Simulation summary

Q: What does r2SCAN-D4//ωB97X-D3(BJ) give for gaseous Cu(NH3) (name: amminecopper) (remark: not checked against measurements)?
A: The adiabatic electron affinity (AEA) with the anion as a loose complex of fragments is 0.78 eV and the VDE of the anion (dissociated into weakly bound fragments) is 1.46 eV.

Q: What does r2SCAN+rVV10 give for a neutral S atom on C's site in H-terminated diamond(110) (1.07 nm² surface cell) (remark: a carrier lies partly on the slab's underside; its electronic state is in doubt; the reference's carrier lies at the surface, so it depends on that one's depth)?
A: The Bader charge of S in the third atomic layer is 0.52 e, the Bader charge of the S atom in the fourth atomic layer is 0.55 e and the q_Bader(S), fifth atomic layer is 0.54 e.

Q: What does r2SCAN+rVV10 give for (Li, Zr)-codoped GaN in the rocksalt structure (8.33% and 16.7% of cation sites, respectively) (cell and ions relaxed to zero stress, single Ga36Zr8Li4N48 SQS cell) (remark: this method missed its lab check)?
A: The ΔE relative to wurtzite is 470.1 meV per formula unit.

Task: estimate the r2SCAN ΔSCF on r2SCAN+rVV10 geometries result for an N atom (bonded to 2 C and Ta) of intact adsorbed Ta(NtBu)(NEt2)3 on clean Si(100)-p(2×2) with buckled dimers (surface concentration Γ = 0.42 nm⁻²) (remark: not checked against measurements; at best metastable, as a reacted form is lower).
Answer: ΔBE(N 1s) relative to N coordinated to 2 C and one Ta in gaseous Ta(NtBu)(NEt2)3 0.49 eV, initial-state part of the N 1s shift (relative to N bonded to 2 C and Ta in gaseous Ta(NtBu)(NEt2)3) 2.01 eV and final-state (screening) part of the N 1s shift (relative to N bonded to 2 C and Ta in gaseous Ta(NtBu)(NEt2)3) -1.52 eV

Task: estimate the LC-ωPBE-D3(BJ)/SMD//B3LYP-D4 result for scission of the boron–oxygen bond of B(OH)F-OSi(OH)3, a cluster model of borosilicate glass, by HF plus H3PO4 in water (microsolvated by 3 additional H2O, c(preassociated etchant) = 1 mol/L, associative path) (remark: this method missed its lab check; rough, as its top isn't a saddle).
Answer: activation free energy at 25 °C (largest rise from the reactants or any earlier minimum) 53.4 kJ/mol and log₁₀(k_TST/s⁻¹) per bond (25 °C, [preassociated etchant] = 1 M) 3.4

Q: What does rev-vdW-DF2 give for the reaction Rh(CH2CHCH2)3* → Rh(CH2CHCH2)2(CH2CHCH)* + H* on Rh(111) precovered with 5.1 H per nm² (1.57 nm² cell) (remark: this method missed its lab check on clean surfaces' barriers; the barrier may be far too high, as the path may not begin at the reactant's lowest pose; the barrier may be too low, as DFT didn't follow the whole path)?
A: The Ea from the adsorbed reactant is 1.05 eV.

Q: What does PBE0-D3(BJ) on r2SCAN+rVV10 geometries give for the reaction Ge-Se + H2O → Ge-OH + H-Se of one molecule with one Ge-Se bond in GeSe in non-crystalline form (one Ge–Se–Ge linkage of 94° picked for low TS energy, reacting bond 2.43 Å, with 2 Se and 2 Ge on the attacked Ge and 2 Ge on the leaving Se) (remark: not checked against measurements; a learned potential made the glass)?
A: The insertion energy of the intact molecule from the gas phase to a site beside the bond in the empty glass is -0.20 eV.

Task: estimate the HSE06 on r2SCAN geometries result for a Zn atom (bonded to 3 O; to 4 O without the defect; 3.34 Å from the defect) at an O vacancy holding two H (charge +2; as one H on metal and a hydroxyl; the missing O was bonded to 2 Ga and 1 Zn; nearest metals Ga at 1.9 Å, Ga at 1.9 Å, Ga at 2.9 Å, Zn at 3.0 Å and Zn at 3.3 Å) in amorphous GaZnO_x (Ga/Zn = 1/2) (remark: such values missed their lab check; a learned potential made the glass).
Answer: ⁶⁷Zn NQCC (C_Q) 52.1 MHz

Q: What does r2SCAN+rVV10 give for the reaction Si-C + HCl → Si-Cl + H-C of one molecule with one Si-C bond in amorphous Si42C10O64 cell representing H-free SiOC with 9 at.% C (for a representative 1.89 Å bond between the Si under attack (bound to 2 O, 2 C) and the leaving-group C (bound to 4 Si, at 84°, 103° and 112° to the bond)) (remark: the glass is a bond-switching model)?
A: The change in zero-point energy on forming the prereaction complex from the gas-phase molecule and the empty glass is 0.09 eV.

Q: What does r2SCAN on r2SCAN+rVV10 geometries give for a Si atom (in C3H9Si; bonded to 3 C, and to O of the surface) of reacted SiMe3Cl (split into C3H9Si (on O) and Cl (on Al)) on bare amorphous Al2O3 (coverage 0.90 per nm²) (remark: one small patch, and a learned potential made the glass; other products may be lower)?
A: The ground-state QTAIM charge of Si is 2.88 e, the final-state Bader charge of Si, including the core-hole charge is 2.12 e and the Bader electrons gained by the adsorbate upon core-hole creation (overestimates the charge transfer) is 0.21.

Task: estimate the PBE0-D3(BJ)/SMD//B3LYP-D4 with 12 explicit outer waters result for the inner-sphere complexation of [Mn(H2O)6]²⁺ with I⁻ in water to give [MnI(H2O)5]⁺ and H2O (remark: the same calculation in ωB97M-V/SMD missed its lab check; the method's mean absolute error on like measurements is 3.3 log units).
Answer: binding constant expressed as log10 K at 25 °C -1.6

Task: estimate the ωB97M-V/SMD//B3LYP-D4 result for the second transition state in the aqueous cleavage of the Si-N bond of Si(CH2SiH3)(OH)2-NHSiH3 (a cluster model of SiCN) by HO2⁻ (keeping its O-O bond) (3 further explicit waters, etchant at 1 mol/L, associative path; at this point: H transfer).
Answer: WBI(Si–N_leaving) 0.47, intrinsic atomic orbital partial charge on the central silicon atom 1.72 e and IAO charge q(N) of the leaving atom -1.06 e

Task: estimate the RPBE on r2SCAN+rVV10 geometries result for a slab of Pca2_1 Hf0.5Zr0.5O2(111) in contact on both sides with the (111) surface of short-circuited platinum electrodes (6 cation planes thick, ordered alloy, fcc Pt strained to fit the film, abrupt single-domain model, polarization counted from cubic fluorite, with 1/2 O added and 1/2 H added for each outermost cation at its top interface, polarized away from the top interface) (remark: not checked against measurements; an electrode reconstructed; an electrode reconstructed in the reference capacitor; includes any change in the interface's reconstruction).
Answer: energy of OH addition to the stoichiometric interface with respect to O2 and H2 at 0 K, uncorrected -1.41 eV per OH added

Task: estimate the ωB97M-V/SMD//B3LYP-D4 result for TS2 of H2O2-mediated oxidation of the Si-Ge bond in the SiH2(GeH3)-GeH3 cluster (SiGe model) in aqueous solution (6 further explicit waters, etchant at 1 mol/L, multistep oxidation; at this point: Ge-O forms, Si-Ge breaks, O-O breaks and 3 H transfers).
Answer: WBI(Si–Ge_leaving) 0.63, intrinsic atomic orbital partial charge on the central silicon atom 0.61 e and IAO charge q(Ge) of the leaving atom 0.09 e

Task: estimate the DFT-r2SCAN result for a substitutional Pt impurity at the Zr site in monoclinic ZrO2 (P21/c, monoclinic) (total magnetic moment 1 μB for q = -1 and 0 μB for q = -2, metastable configuration at q = -1) (remark: one charge is never the lowest (negative U); the carrier changes its orbital on the way; such barriers missed their lab check, and real ones can be far lower).
Answer: classical electron capture barrier at charge -1 from the configuration coordinate diagram 0.62 eV and Marcus barrier for electron capture in charge state -1 0.67 eV

Q: What does RPBE//rev-vdW-DF2 give for the reaction IrCp(CO)2* → IrCp(CO)* + CO* on Ir(111) (remark: an adsorbate's ring lies on the surface, and has nearly left its metal; the top lies below the separated reactants or products)?
A: The Ea from the adsorbed reactant is -0.06 eV.

Task: estimate the r2SCAN+rVV10 result for RuCpEt(CO)2 adsorbed on bare θ-TaN(0001), ending in Ta (adsorbed as the whole molecule, 1.12 per square nanometre) (remark: partly dissociated, with a bond stretched by over 18%; the surface is metastable, as it has a lower form; at best metastable, as a reacted form is lower in r2SCAN+rVV10).
Answer: largest change in Ru–C bond distance upon adsorption 2.272 angstrom and maximum change in C–C bond length upon adsorption 0.129 angstrom

Q: What does rev-vdW-DF2 give for the reaction Ni(iPr-dad)2* → Ni(iPr-dad)* + iPr-dad* on Ni/Si-terminated NiSi(010) (axes b < a < c) (iPr-dad: 1,4-diisopropyl-1,4-diazabutadiene) (remark: the surface itself rearranges; the barrier may be far too high, as the path may not begin at the reactant's lowest pose; the saddle is mainly another motion than the bond's breaking)?
A: The Ni-N separation at the saddle point for the dissociating bond is 2.04 angstrom, the magnitude of the imaginary frequency at the transition state in the rigid-slab approximation is 84 1/cm, the q_Bader(ads) at the TS is -1.62 e and the E_ZPE(TS) − E_ZPE(IS) is -0.08 eV.

Q: What does DFT-r2SCAN give for an In atom (bonded to 4 O; to 5 O without the defect; 2.60 Å from the defect) at an O vacancy (charge +2; the missing O was bonded to 2 In, 1 Ga and 1 Zn; nearest metals Zn at 2.0 Å, Ga at 2.5 Å, In at 2.6 Å, In at 2.7 Å and Ga at 2.8 Å) in amorphous oxide with a metal composition of In:Ga:Zn = 2:1:2 (remark: such values missed their lab check, which had only other elements; a learned potential made the glass)?
A: The ¹¹⁵In quadrupolar coupling constant C_Q is 215 MHz and the EFG tensor asymmetry is 0.55.

Q: What does ωB97M-V//ωB97X-D3(BJ) give for the gas-phase ion-pair formation e⁻ + BPhCl2 → BPhCl⁺ + Cl⁻ + e⁻ (remark: not checked against measurements)?
A: The minimum energy thermochemically required for the reaction at 0 K is 7.95 eV.

Q: What does r2SCAN+rVV10 give for P at the CSL interface of Mo(110) with two graphene layers (most compressed Mo lattice site, one substitutional solute per 1.12 nm² of interface, 16:22 surface-cell coincidence, 6.2° rotation between lattices, graphene strain -0.1% / -2.6%) (remark: not checked against measurements; an idealized interface, with no sites tried inside the graphene)?
A: The segregation energy ΔE_seg from a bulk Mo substitutional site (negative if bound) is -1.13 eV.

Q: What does DFT-PBEsol give for the band of the Si-O stretch of O bonded to Mo and Si (mixed with the Si-O stretch of OH bonded to Si; 2 modes per cell) at the reacting site after the step O-H* + (O)2MoCl3* → (O)3MoCl2* + HCl (earlier: MoCl5 binds at O-H and loses Cl as HCl, then the grafted group loses Cl as HCl to another O-H) on amorphous SiO2 with 4.1 OH per nm² (1.5 nm² cell) (remark: such values missed their lab check in r2SCAN+rVV10; one small patch, and a learned potential made the glass; the product may have lower forms)?
A: The intensity-weighted mean harmonic frequency is 921 1/cm.

Task: estimate the BEEF-vdW on rescaled rev-vdW-DF2 geometries result for outward migration of fluorine at the Co/Si-terminated (110) surface of CoSi2 (most weakly bound atom of a 9.9 atoms/nm² F adlayer (8 per cell), the rest remaining adsorbed, from its most stable site at a depth of 2.15–4.3 Å to its most stable subsurface site within 2.15 Å of the surface) (remark: not checked against measurements; the shallow and deep sites lie at nearly one depth; the layer reconstructs the surface, and other reconstructions may be lower; a host atom moved far off its site).
Answer: overall energy barrier without zero-point correction 0.61 eV

Task: estimate the DD-r2SCAN result for Sc on Hf's site in HfZrO4 (Pc) (net spin 2 μB at charge +1 and 1 μB at charge 0) (remark: the same atoms are lower as another defect; from an extrapolated curve; such values missed their lab check).
Answer: structural relaxation energy of the q = +1 state from the atomic positions of the q = 0 state 1.19 eV and SHR in charge state +1, from the geometry of charge state 0 30

Task: estimate the HISS result for H_i close to the Ge(001)–HfO2 boundary (0.4 Å into the Ge from interface 2, the lower (001) face of Ge against HfO2, bonded to 1 O at charge +1, bonded to 1 O at charge -1) (remark: one site in one model; one charge is only metastable; its rebonding leaves an atom further out short of a bond; its depth differs with its charge; the same calculation in HSE06 missed its lab check).
Answer: (+1/0) charge transition level above the Ge VBM 3.13 eV

Task: estimate the PBEsol ΔSCF on r2SCAN geometries result for a vacancy of Cd next to a vacancy of Te in zinc-blende CdTe (F-43m) (charge +2, atom: Cd with 3 Te at 2.74 to 2.78 Å, 3.5 Å from the defect) (remark: such values missed their lab check, which had only other elements).
Answer: ΔBE(Cd 3d) vs. defect-free bulk 0.88 eV

Task: estimate the r2SCAN+rVV10//rev-vdW-DF2 result for dissociation of adsorbed RuCl2 into RuCl* and Cl* on the Ru/Si-terminated (110) surface of CsCl-type RuSi at an extra Si precoverage of 14.4 nm⁻² (surface cell area 0.97 nm²) (remark: the same calculation in rev-vdW-DF2 missed its lab check on clean surfaces' barriers; an adsorbed state may be short-lived; the surface itself rearranges; the saddle has no imaginary mode on a rigid slab; a lower path, on which other bonds change too, may exist).
Answer: Ea,rev (from separately adsorbed products) 1.29 eV

Task: estimate the r2SCAN+rVV10//rev-vdW-DF2 result for the dissociation of adsorbed HCOOH into adsorbed CHOH and O on Ru(0001) with 1.3 preadsorbed Cp ligands per nm² (surface cell area 1.59 nm²) (remark: the same calculation in rev-vdW-DF2 missed its lab check on clean surfaces' barriers; any barrier to entering the layer is left out).
Answer: ETS − E(gas-phase reactant) -0.19 eV

Task: estimate the harmonic transition-state theory on optB88-vdW//rev-vdW-DF2 result for Al(CH3)2Cl(ads) → Al(CH3)Cl(ads) + CH3(ads) on η2-phase CuAl(001), Al/Cu-terminated, Miller indices referred to axes b < c < a (remark: the same calculation in rev-vdW-DF2 missed its lab check on barriers).
Answer: log10 kf(200 °C) in s⁻¹ 7.2, log10 kf(300 °C) in s⁻¹ 8.2, log10 kf(400 °C) in s⁻¹ 8.9, log10 of the reverse rate constant in s⁻¹ at 300 °C, per site at unit coverages 5.6 and log10 of the reactive sticking probability at 300 °C 0.0

Q: What does DFT-r2SCAN give for interstitial Fe in YAG (Y3Al5O12) (Ia-3d) (remark: this charge state isn't settled)?
A: The QTAIM charge of the Fe atom with the defect in the +4 charge state is 1.80 e.

Task: estimate the RPBE on r2SCAN+rVV10 geometries result for one Fe atom on free-standing nanoporous graphene with a H-terminated one-ring pore (6 C atoms removed, 6 rim atoms each bonded to one H) (remark: not checked against measurements; the top is a crossing of two electronic states; assumes that the spin changes freely).
Answer: ΔE‡ for passage through the sheet, relative to the landing site 0.73 eV

Q: What does r2SCAN+rVV10 give for an individual O atom on the (111) surface of Au (remark: this method missed its lab check on barriers)?
A: The adatom migration barrier for hopping in the most favourable direction is 0.520 eV.